{"compound": "trigonal ordered GaP0.5As0.5", "space_group": "P3m1", "system": "pressure: 3 GPa", "method": "GFN1-xTB (tight binding)", "V/N [Å³/atom]": 22.2}
{"compound": "tetragonal Ge2Nb", "space_group": "I4/mmm", "system": "pressure: 9 GPa", "method": "PBEsol", "a-axis lattice constant [angstrom]": 3.300, "c-axis lattice parameter [angstrom]": 8.349, "density [g/cm^3]": 8.697, "mean nearest-neighbour distance [angstrom]": 2.710, "average Ge-site bond length (14 nearest neighbors) [angstrom]": 2.894, "experiment": "Ge2Nb (CrSi2 type, P6222) at ambient pressure: density = 8.295 g/cm³ (X-ray density)"}